Simulation summary

Formula, Space group, System, Method, Density of states within about 0.4 eV of the Fermi level [states/eV per atom]
PtCu3Al3, R3m, "Zn substituting for Al (next to 9 Al and 3 Pt), 1 in 12", PBEsol, 0.343
Nb4GeC2Sb, P-6m2, -, r2SCAN+rVV10, 0.435